1. monoclinic Nb₃PtO₈ (Cm): DFT-HSE06 (remark: doubtful: it includes the strain energy of another functional's geometry) formation energy per atom -2.16 eV per atom
2. n-butane (C₄H₁₀), at 1 GPa: r²SCAN+D3(BJ) mean atomic volume 6.9 Å³/atom
3. rhombohedral Hf₂Zr₂CN₃ (R3̄m): LAK electronic density of states near the Fermi level (within about 0.2 eV) 0.292 states/eV per atom
4. tetragonal Nb₃MoRu₂ (P4/mmm), -2% biaxial strain in the (001) plane: BEEF-vdW (remark: doubtful) total energy per atom referenced to zero strain 15.60 meV per atom
5. L12 Pd3Sn (Pm-3m), -3% biaxial strain in the (001) plane: DFT (LDA) calculated band gap Eg 0.00 eV
6. orthorhombic KBa₂BiO₅ (Immm): DFT-HSE06 (remark: doubtful) mh* (harmonic average over directions) 1.843 m0
7. trigonal Cd₇BeS₆Se₂ (P3m1): DD-RSH-CAM calculated direct band gap 2.028 eV
8. tetragonal Lu₃O₄I (P4/mmm), on the lattice of Lu3O4At: DD-PBE0 calculated band gap Eg 3.06 eV
9. rhombohedral RbFeF₆ (R3̄): DFT-PBEsol mh* (harmonic average over directions) 4.395 m0, largest atomic spin magnetic moment 2.300 μB, G_Hill 7.80 GPa, modulus of elasticity (Hill average) 20.16 GPa, c11 29.83 GPa, c12 11.34 GPa
10. HfSnPt2S8 (C2/m), C2/m order with 33% unlike pairs: DFT-PBEsol mean atomic volume 21.3 Å³/atom
11. wurtzite GaSb (P63mc): DFT-r2SCAN θD from elastic constants 264.1 K; vs experiment: GaSb (F-43m): Debye temperature = 266 K (referred to 0 K)
12. Fe6Pt5Ni (Immm), +2% biaxial strain in the (100) plane, other dimensions held: SevenNet-0 (machine-learned potential) total energy per atom referenced to zero strain 10.41 meV per atom, mean biaxial stress (tension positive) 6.304 GPa
13. orthorhombic AgAuGa₂Se₄ (Aem2): DFT-PBEsol mean atomic volume 24.6 Å³/atom
14. orthorhombic CsRb₃P₂Cl₁₀ (Pmm2): DD-PBE0 calculated direct band gap 5.510 eV
15. tetragonal Co₄Ga₃Ge (P4/mmm): DFT-PBEsol formation energy per atom -0.29 eV per atom
16. hexagonal Cu₂Ag (P6₃/mmc): TM electronic density of states near the Fermi level (within about 0.2 eV) 0.283 states/eV per atom